| formula | symmetry | case | measured | method | remark | result |
|---|---|---|---|---|---|---|
| InAl3As4 | Cm | (010) surface, 4.1 Å film | - | PBEsol | - | mean nearest-neighbor separation 2.426 Å; slab thickness between the outermost nuclei 2.859 Å; minimum interatomic distance 2.403 Å |
| AlGaO3 | - | film with its surfaces parallel to the (100) planes, about 12 Å thick (on the ordered crystal's own axes) | - | BLYP | - | EA 3.65 eV |
| CoNiSi4 | I41/amd | (110) surface, 3.8 Å film | - | SevenNet-l3i5 (machine-learned potential) | - | E_surf 1.47 J m-2 |
| InGaAl2As2Sb2 | Fmm2 | - | - | PBE+D3(BJ) | doubtful: the gap is so narrow that the bands may be inverted | electron effective mass 0.12 m_e |
| Mg6ZnS7 | R-3m | neutral S vacancy (site 3 of 4), 42-atom cell, from the pure elements | - | MACE-MPA-0 (machine-learned potential) | - | E_f 4.03 eV |
| MgHgSeTe | R3m | - | - | SevenNet-0 (machine-learned potential) | - | cell volume per atom 32.2 Å^3/atom |
| HfN2Ti3 | Amm2, orthorhombic | (010) face, 10.4 Å film | - | PBE | - | work function φ 3.57 eV |
| CO2Ti2 | I-4m2, tetragonal | N_C center, 1 in 5 | - | LDA | - | computed widest gap in the density of states around EF 0.943 eV; computed HOMO-LUMO gap 0.000 eV |
| Hg2S2SeZn | P3m1, trigonal | - | - | Stillinger-Weber (force field) | - | min. optical phonon freq. at Γ (imag. as negative) 45.70 1/cm |
| filled skutterudite LaOs4P12 | Im-3, cubic | Sb_P center, 1 in 24 | - | PBEsol | - | unit cell dimension a 8.127 Å; average distance from the dopant site to its 4 nearest neighbors 2.520 Å; atomic volume change ΔΩ/Ω0 2.081 % |
| CdS2Zn | R3m, rhombohedral | (11-20) face, 6.0 Å film | - | PBE | - | mean nearest-neighbor separation 2.356 Å; slab thickness between the outermost nuclei 4.457 Å; minimum interatomic distance 2.277 Å |
| Al2Cu | P-3m1 | Ag substituting for Cu, under +2% of biaxial strain in the (0001) plane ({111} on the underlying cubic axes), 1 in 9 | - | PBE | doubtful: it includes the strain energy of another functional's geometry | substitutional energy 0.28 eV |
| GaN4Sc3 | P-43m, cubic | F_i[0] center, 32-atom cell | - | r2SCAN | - | total magnetic moment per cell 1 μ_B; maximum spin magnetic moment on a single atom 0.127 μ_B |
| MnP-type chromium monophosphide | Pnma, orthorhombic | (100) face, 5.3 Å film | - | PBEsol | doubtful | work function φ 5.06 eV |
| NiSnSb2 | R3m | (11-20) surface, 6.3 Å film | - | PBEsol | - | mean density of states in a window of roughly ±0.2 eV centred on EF 0.703 states/eV per atom |
| Ga3InTe4 | P3m1, trigonal | Zn_Ga center (site 1 of 3), 1 in 12 | - | LDA | doubtful: it includes the strain energy of another functional's geometry | substitutional energy 0.44 eV |
| NaSb | P21/c | (001) surface, 16.4 Å film | - | r2SCAN | - | E_surf 0.23 J m-2 |
| theta-tantalum mononitride | - | H_i[0] center, 36-atom cell, Ta-rich | - | MS2 | doubtful: it includes the strain energy of another functional's geometry | E_f 1.04 eV |
| Ga2AlP3 | P3m1 | (11-20) surface, 5.7 Å film | - | PET-MAD-S 1.6 (machine-learned potential) | - | E_surf 0.98 J m-2 |
| NbO8TaVW | Imm2, orthorhombic | - | - | PBE | doubtful: it includes the strain energy of another functional's geometry | mixing enthalpy with respect to Imm2 Ta2NbWO8 and Imm2 V2NbWO8 -7.261 meV atom⁻¹ |
| rock-salt titanium mononitride | - | (110) face, 9.0 Å film | - | PET-OMat-S (machine-learned potential) | - | E_surf 2.65 J m-2 |
| Al2NiRu | P4/mmm, tetragonal | (110) face, 4.2 Å film | - | PBEsol | - | E_surf 2.31 J m-2 |
| ClMg2P | R3m, rhombohedral | Te_Cl center, 1 in 7 | - | PBE+D3 | doubtful: the moment doesn't fit the electron count, so bands are partly filled on this k-mesh | total magnetic moment per cell 0.556 μ_B; maximum spin magnetic moment on a single atom 0.074 μ_B |
| CaPbZr2O6 | Pmm2 | - | - | r2SCAN | doubtful | orientationally averaged effective hole mass (harmonic average) 2.463 m_e |
| AsBi3Ca2Mg4 | P3m1, trigonal | In_Mg center (site 3 of 4), 25% In | - | r2SCAN | - | computed HOMO-LUMO gap 0.000 eV |
| Al2InGaSe4 | I222 | - | - | PBEsol | - | ΔHf -0.45 eV per atom |
| SnSi2O6 | C2 | Bi substituting for Sn, 1 in 4 | - | HSE06@PBE | - | computed widest gap in the density of states around EF 2.460 eV; computed HOMO-LUMO gap 1.468 eV; total magnetic moment per cell 1 μ_B; maximum spin magnetic moment on a single atom 0.140 μ_B |
| As3Cd2P | C2, monoclinic | - | - | PBEsol | - | ΔHf -0.04 eV per atom |
| zinc-blende gallium(III) nitride | F-43m, cubic | (110) face, 11.2 Å film | bulk GaN (zincblende, F-43m): band gap = 3.3 eV (0 K, direct) | PBE | - | computed VBM–CBM gap 1.43 eV |
| Co4NbTa | F-43m, cubic | V_Ta[0] center, 24-atom cell | - | PBEsol | - | mean density of states in a window of roughly ±0.4 eV centred on EF 1.468 states/eV per atom; spin polarization near EF -7.59 %; maximum spin magnetic moment on a single atom 0.347 μ_B |
| BiCaFS2 | - | 2D form | - | PBE+D3(BJ) | - | EA 4.18 eV |
| Ti3N2 | R-3c | (0001) surface, 9.5 Å film | - | r2SCAN+rVV10 | doubtful: it includes the strain energy of another functional's geometry | E_surf 3.36 J m-2 |